First-principles data

formula; symmetry; theory; formation energy [eV/atom]
Ag2TeO2; P321, no. 150; r²SCAN+rVV10; -0.45